Simulation summary

compound & symmetry & functional & result \\
\hline
CaCoNi$_3$B & No. 191 & r2SCAN & largest atomic magnetic moment 1.95 Bohr magnetons; saturation magnetisation μ_0M_s 0.01 T; absolute DOS spin polarization at E$_F$ 14 %; energy of the lowest non-ferromagnetic order relative to the ferromagnetic state -115 meV per magnetic atom \\
Tl$_2$PdCl$_6$ & No. 225 & DD-r2SCANH with spin-orbit coupling & computed band gap 2.26 eV \\